First-principles data

Calculations on K substituting for La in CaLaSe2 (P4/mmm) (12.5% K) with PBEsol yield a near-Fermi-level density of states (DOS, window half-width ≈ 0.4 eV) of 0.310 states/eV per atom.

With PBEsol, we obtain for a N-on-O substitution (3-fold site) in rhombohedral barium vanadium oxide (BaV3O8) (R-3) (site fraction 1/24) a near-Fermi-level density of states (DOS, window half-width ≈ 0.4 eV) of 0.286 states/eV per atom, a near-E_F spin polarization of 68.40 %, a net magnetic moment of the simulation cell (spin only) of 2 μB and a max. atomic spin moment m_s of 0.683 μB.

Calculations on neutral Ni on the Pt site (site 2 of 2) in tetragonal intermetallic MnFePt2Ni12 (P4/mmm) (32 atoms/cell) with r2SCAN yield a near-Fermi-level density of states (DOS, window half-width ≈ 0.4 eV) of 0.944 states/eV per atom, a net magnetic moment of the simulation cell (spin only) of 32.43 μB and a max. atomic spin moment m_s of 3.704 μB.

Calculations on Fe substituting for Mn (site 1 of 2) in Mn4AuC2As (P-6m2) (1 in 16) with r2SCAN+rVV10 yield a near-Fermi-level density of states (DOS, window half-width ≈ 0.4 eV) of 0.436 states/eV per atom, a near-E_F spin polarization of -15.46 %, a net magnetic moment of the simulation cell (spin only) of 39.49 μB and a max. atomic spin moment m_s of 2.805 μB.